Calculated properties

Compound	Case	Method	Remark	Result
a 2-atom Sb cluster on α-cristobalite SiO2(101) with 4.9 single silanols per nm²	lowest form found, unreacted with the surface	DFT-PBEsol	the same calculation in r2SCAN+rVV10 missed its lab check	energy gain per atom on clustering of isolated adatoms (positive if clustering is favourable) 1.79 eV; detachment energy of one atom to an isolated adatom 3.58 eV; cohesive energy per atom of the adsorbed cluster, including its bonding to the surface, vs. free atoms (positive = bound) 1.83 eV
amorphous InGaZnO4 (cooled at 270 K/ps)	Zn atom (bonded to 5 O; to 4 O without the defect; 3.71 Å from the defect) at interstitial H (charge +1; as a hydroxyl; nearest metals Ga at 2.5 Å, In at 2.7 Å, Zn at 3.0 Å, In at 3.2 Å and Ga at 3.6 Å)	HSE06 on r2SCAN geometries	such values missed their lab check; a learned potential made the glass	⁶⁷Zn NQCC (C_Q) 24.0 MHz
Si (elemental silicon)	Sb at a substitutional site (SbSi), defect charge of +1	DFT-HSE06	-	Sb–Si distance to the 4 nearest Si neighbors 2.54 Å; radial force constant kr between Sb and each of its 4 nearest Si neighbours 7.8 eV/Å²
cyclo[CCH(O)CHCHCHCH]* + O* → cyclo[CCCH(O)CHCHCH]* + OH* on Ru(10-11)	-	harmonic transition-state theory on optB88-vdW//rev-vdW-DF2	the same calculation in rev-vdW-DF2 missed its lab check on barriers	log10 of the forward reaction rate per site in s⁻¹ at unit coverages and 200 °C -2.9; log10 of the forward reaction rate per site in s⁻¹ at unit coverages and 300 °C -0.1; log10 of the forward reaction rate per site in s⁻¹ at unit coverages and 400 °C 1.8; log₁₀(k_−1/s⁻¹), reverse step, per site with θ = 1 for each reacting adsorbate, T = 300 °C 4.4